Simulation summary

bare Ru(0001), MoO2Cl2 adsorbed on a full inhibitor layer of (dimethylamino)trimethylsilane (bound by SiMe3(NMe2) → SiC5H14N* + ½ H2; 1.9 per nm²), 1.57 nm² cell by transition-state theory on rev-vdW-DF2//r2SCAN+rVV10 (remark: not checked against measurements; it binds more strongly between the inhibitors; with estimated vibrations) -> Arrhenius activation energy of molecular desorption at 400 °C 0.61 eV, log10 of the rate coefficient for molecular desorption in s⁻¹ at 250 °C 11.5, log10 of the rate coefficient for molecular desorption in s⁻¹ at 400 °C 12.8
Co_Mo in free-standing monolayer 2H-MoS2 by r2SCAN+rVV10 (remark: a lower bound, as the guest's own compounds aren't counted; not checked against measurements) -> formation enthalpy of the neutral defect, ΔHf(q = 0), Mo-rich, Co chemical potential set by hcp Co 4.21 eV, formation enthalpy of the neutral defect, ΔHf(q = 0), S-rich, Co chemical potential set by hcp Co 1.43 eV
the gas-phase reaction AlEt3(NCMe) → AlEt3 + MeCN, NCMe: acetonitrile by r2SCAN-D4//PBE0-D3(BJ) (remark: this method missed its lab check) -> BDE at 298 K 80.0 kJ/mol
adsorbed MoO2F on Mo(110) by rev-vdW-DF2 -> minimum Mo(ads)-Mo(surf) bond distance 2.49 Å, smallest bond length between O of the adsorbate and Mo of the surface 2.12 Å, r(Mo–F) within the adsorbate 1.90 Å, r(Mo–O) within the adsorbate 2.15 Å
a free-standing (111) film of 5 cation layers cut from polar orthorhombic (Pca21) HfO2, polar axis c, with 1 × (O replaced by N on the positive face and H⁺ added on the negative face) per 45 Å² cell by one-shot HSE06 on r2SCAN+rVV10 orbitals and geometries (remark: not checked against measurements; sensitive to the arrangement of H; the k-mesh can miss a band edge) -> electron affinity χ of the positively poled surface, referenced to the bulk conduction band minimum 1.40 eV, electron affinity (EA) based on the bulk conduction band edge, on the face with negative polarisation charge 1.03 eV
dissociative ionization of gas-phase SOF by electron impact to give SF⁺ + O + 2e⁻ by ωB97M-V//ωB97X-D3(BJ) (remark: not checked against measurements) -> thermochemical reaction threshold ΔE(0 K) 15.52 eV
α-cristobalite SiO2(101) with 4.9 single silanols per nm², etch step (*O)3Si(OH) + SF4(g) → (*O)3SiF + SF3(OH)(g) (SF4 replacing OH), 1.63 nm² cell by transition-state theory on ωB97M-V//r2SCAN+rVV10 (remark: r2SCAN+rVV10 missed its lab check on barriers) -> base-10 logarithm of the forward rate per unoccupied site in s⁻¹, from the gas at 1 Torr, 25 °C -10.2, base-10 logarithm of the forward rate per unoccupied site in s⁻¹, from the gas at 1 Torr, 250 °C -5.7, base-10 logarithm of the forward rate per unoccupied site in s⁻¹, from the gas at 1 Torr, 600 °C -3.2, common logarithm of the elementary-step rate constant in s⁻¹ at 25 °C, referenced to the adsorbed state -6.4, common logarithm of the elementary-step rate constant in s⁻¹ at 250 °C, referenced to the adsorbed state 1.0, common logarithm of the elementary-step rate constant in s⁻¹ at 600 °C, referenced to the adsorbed state 4.9
Si at the Σ3 (112)[1-10] symmetric tilt grain boundary of bcc W, substitutional at the most compressed W site, one solute per 0.74 nm² by r2SCAN (remark: this method missed its lab check) -> dopant or impurity segregation energy, bulk W substitutional site as zero (negative if trapped) 0.04 eV
amorphous indium gallium zinc oxide with an atomic ratio of In:Ga:Zn = 1:4:1, O atom (bonded to 2 In and 2 Ga at 1.92 to 2.15 Å), undefected host, quenched structure no. 1 by LAK on r2SCAN geometries (remark: such values missed their lab check; a learned potential made the glass) -> nuclear quadrupole coupling constant C_Q of ¹⁷O 2.20 MHz
amorphous InGaZnO4 of low density (5.24 g/cm³), Ga atom (bonded to 4 O; 3.82 Å from the defect) at interstitial H (charge -1; as H on metal; nearest metals Ga at 1.6 Å, Zn at 1.8 Å, Ga at 3.0 Å, Zn at 3.2 Å and Ga at 3.3 Å) by r2SCAN (remark: not checked against measurements; a learned potential made the glass; usually not the lowest form at this charge; without the cell's charged background, about 0.2 eV higher per unit of positive charge; with the core hole its sign may differ) -> initial-state Ga 1s binding energy relative to the average for gallium in the defect-free film -0.06 eV, Ga 1s binding energy shift in the initial-state approximation, relative to the same atom without the defect 0.19 eV
amorphous indium gallium zinc oxide with an atomic ratio of In:Ga:Zn = 2:1:1, O atom (bonded to 2 In, 1 Ga and 1 Zn; 3.22 Å from the defect) at interstitial H (charge -1; as H on metal; nearest metals Zn at 1.7 Å, In at 2.0 Å, Ga at 2.7 Å, In at 3.2 Å and In at 3.3 Å) by r2SCAN (remark: not checked against measurements; a learned potential made the glass; usually not the lowest form at this charge; without the cell's charged background, about 0.2 eV higher per unit of positive charge; with the core hole its sign may differ) -> initial-state O 1s binding energy relative to the average for oxygen in the defect-free film 0.37 eV, O 1s binding energy shift in the initial-state approximation, relative to the same atom without the defect -0.01 eV
Si3Ge (P-4m2) with As on 3.12% of the Ge sites (3.8×10²⁰ cm⁻³), ordered alloy, periodic array of neutral dopants, at the undoped r2SCAN lattice, no spin-orbit coupling by r2SCAN (remark: the same calculation in HSE06 missed its lab check) -> electron optical mass parallel to c for the rigid-band host at equal carrier concentration 0.362 m_e, optical effective mass for E ⊥ c (pure host, rigid bands, equal electron count) 0.479 m_e
amorphous Si3N4 with 4.3 F and 4.3 NH per nm², band of the N-H stretch of weakly hydrogen-bonded NH bonded to two Si (one mode per cell), cell area 1.2 nm² by r2SCAN+rVV10 (remark: one small patch, and a learned potential made the glass) -> mean bond distance of the stretching bonds 1.012 Å, Cartesian IFC between the bonded atoms in the bond direction 42.2 eV/Å², dHB(H···F) 2.42 Å
amorphous In-Ga-Zn oxide (In:Ga:Zn = 2:1:3), O atom (bonded to 1 In, 1 Ga and 1 Zn; 3.78 Å from the defect) at an O vacancy holding one H (charge -1; as H on metal; the missing O was bonded to 2 In, 1 Ga and 1 Zn; nearest metals In at 2.1 Å, Zn at 2.1 Å, Ga at 2.1 Å, In at 2.2 Å and Zn at 3.3 Å) by LAK on r2SCAN geometries (remark: such values missed their lab check; a learned potential made the glass; metals trap two of the electrons, and in HSE06 such forms are almost never as stable as charge +1; includes a lasting rearrangement of the glass) -> nuclear quadrupole coupling constant C_Q of ¹⁷O 4.77 MHz
anion dissociation (IrClBr⁻ → IrCl + Br⁻, gas phase) by ωB97M-V//ωB97X-D3(BJ) (remark: not checked against measurements) -> dissociation energy at 0 K 3.19 eV
beta-gallium oxide (#12), nitrogen-for-oxygen substitution next to a gallium self-interstitial, +2 charge state, on 3-fold oxygen and 4-fold gallium sites, symmetry slightly lowered from Cs to C1 by RPBE at r2SCAN's lattice -> mean separation of the defect's nitrogen atom from 2 neighbouring gallium atoms 1.832 Å
the gas-phase dissociative ionization e⁻ + AlHFCl → AlHF + Cl⁺ + 2 e⁻ by CCSD(T)//ωB97X-D3(BJ) (remark: not checked against measurements) -> thermochemical reaction threshold ΔE(0 K) 18.00 eV
substrate-free Hf0.5Zr0.5O2 film with a thickness of 6 cation layers, cut parallel to the (100) plane of the polar Pca21 crystal, spontaneous polarization along c, Hf and Zr on alternating atomic planes, 2:1 F-for-O exchange, 2 O replaced per 26 Å² of each surface by one-shot HSE06 on r2SCAN+rVV10 orbitals and geometries (remark: not checked against measurements; the k-mesh can miss a band edge) -> ionization energy I at the face with positive polarization charge 10.22 eV, ionization potential of the negatively polarized surface 10.34 eV, electron affinity (positive polarization face) 4.45 eV, depth of the conduction band minimum below the vacuum level of the negative polar face 4.56 eV, computed energy gap (counting any surface states) 5.78 eV
nitrogen atom replacing tellurium in a free-standing GaTe monolayer by HSE06 (remark: a lower bound, as the guest's own compounds aren't counted; not checked against measurements) -> formation energy of the neutral defect under Ga-rich conditions, with μ_N referenced to N2 gas 1.48 eV, formation energy of the neutral defect under Te-rich conditions, with μ_N referenced to N2 gas 2.41 eV
(111) surface of TiN with a full oxygen overlayer where the next nitrogen layer would lie and hydrogen on every third oxygen atom, Xe atom (no bond to the surface) of reacted XeF2 (split into Xe (with no bond to the surface) and 2 × F (on Ti)), surface coverage 1.08 nm⁻² by r2SCAN ΔSCF on r2SCAN+rVV10 geometries (remark: not checked against measurements; an idealized termination; other products may be lower; the hole is probably overscreened in this small cell) -> ΔBE(Xe 3d5/2) vs. Xe bonded to 2 F in gas-phase XeF2, after adding the work function Φ of the adsorbate-free surface -4.75 eV, screening contribution to the Xe 3d5/2 binding energy shift with respect to Xe bound to 2 F in gaseous XeF2, with the work function of the adsorbate-free surface added -1.09 eV
surface-fluorinated wurtzite ZnO(10-10), θ(F) = 11.9 nm⁻², reaction Zn* + 2 F* + HNMe2(g) → Zn vacancy + ZnF(NMe2)(g) + HF(g) at a top Zn atom (originally bonded to 4 F and 1 O), 1.34 nm² surface cell by rev-vdW-DF2//r2SCAN+rVV10 (remark: r2SCAN+rVV10 missed its lab check on which materials etch; the surface is metastable, as it has a lower form) -> overall reaction energy, normalised to the number of atoms removed 2.73 eV
third transition state for Ge–O bond cleavage in Ge(OH)3-OGe(OH)3 (GeO2 cluster model) by NH3 in water, 3 further explicit waters, etchant at 1 mol/L, associative path; at this point: 2 H transfers by B3LYP-D4/C-PCM -> Ge–O distance to the leaving group 2.027 Å, magnitude of the imaginary wavenumber 443 cm⁻¹
2L SnSe2 (antiparallel, AbC CbA), P = 8 GPa along the layer normal, ABC notation starting at the bottom, uppercase for anion sites by HSE06-D3(BJ) on r2SCAN+rVV10 geometries (remark: not checked against measurements; sensitive to the layer spacing, which this method didn't relax) -> energy (enthalpy) with respect to AbC AcB stacking 672.87 meV per unit cell
substrate-free ZrO2 film with a thickness of 6 cation layers, cut parallel to the (001) plane of the polar Pca21 crystal, polar axis c, in-plane lattice relaxed, with areas as cut, with 1 × (OH⁻ added on the positive face and H⁺ added on the negative face) per 27 Å² cell by HSE06 on r2SCAN+rVV10 geometries (remark: not checked against measurements; rough, as the bare film leaves this phase) -> E(products) − E(reactants) per pair of charges put on the faces when the bare slab takes up H2O 1.236 eV
iridium (#225), freestanding 1.35 nm thick membrane with (100) surface orientation, made, d = 7 ML, current parallel to [011], T = 300 K by r2SCAN (remark: not checked against measurements) -> conductance per unit width in the ballistic limit 29.5 G₀/nm, area-normalized ballistic conductance 1.69 ×10¹⁵ S/m², conductance per unit cross section relative to bulk in the ballistic limit 0.844, conductivity ratio σ/σ_bulk assuming equal, constant relaxation times 0.686
*CH3NH → *CH3 + *NH on the Al-terminated (100) facet of RuAl by r2SCAN+rVV10//rev-vdW-DF2 (remark: not checked against measurements) -> surface reaction energy ΔE, each adsorbate in its own cell 0.06 eV
amorphous Al2O3 with 7.2 OH per nm², surface Al atom (bonded to 5 O, and to F of the adsorbate; 1.8 Å below the adsorbate-free surface's top heavy atom) beside intact adsorbed SF4, coverage 0.90 per nm² by r2SCAN+rVV10 (remark: one small patch, and a learned potential made the glass; the surface is metastable, as it has a lower form; partly dissociated, with a bond stretched by over 18%; at best metastable, as a reacted form is lower) -> shortest Al–O bond length 1.83 Å, distance from Al to its farthest bonded O neighbor 2.23 Å, Al(surface)-F(adsorbate) bond distance 1.83 Å
adsorbed F2 on the clean (001) surface of C54-TiSi2, coverage 0.64 per nm², reacted: split into 2 × F (on Ti), 1 F-F bond opened by rev-vdW-DF2 (remark: the thin slab distorts; the surface is metastable, as it has a lower form) -> shortest F_ads–Ti_surf bond distance 1.81 Å
atomic nitrogen on the Si-terminated (011) face of IrSi (axes b < a < c), surface cell area 1.57 nm² by rev-vdW-DF2 (remark: not checked against measurements) -> average formation energy per adsorbate with respect to N2 gas, 0.6 adsorbates/nm² 0.71 eV
Zn dissolved interstitially in a-SiCN:H with 39% H, charge: 0, configurational average over supercells by r2SCAN (remark: the glass is a bond-switching model) -> Bader charge of zinc (Zn) at the beginning of the diffusion hop 0.81 e, total magnetic moment in the initial state of migration 0 μ_B, distance between Zn and the closest neighboring atom in the initial configuration for migration 1.67 Å, strain energy of the amorphous host at the initial state of the hop 4.24 eV
In-substituted wurtzite ZnO (cation-site fraction 4.17%) with compensating cation vacancies (cation-site fraction 2.08%), cell relaxed to zero stress, single Zn45In2O48 SQS, all units switched together via the layered hexagonal phase by r2SCAN (remark: the same calculation in r2SCAN+rVV10 missed its lab check; real films switch at far lower fields) -> intrinsic coercive field from the maximum slope of the switching path, forward 15.0 MV/cm, backward intrinsic coercive field (maximum-slope estimate from the switching path) 15.9 MV/cm
Ta(110) with Ag in a quarter of its top layer by r2SCAN+rVV10 (remark: the added element's arrangement is assumed) -> vacuum work function 4.55 eV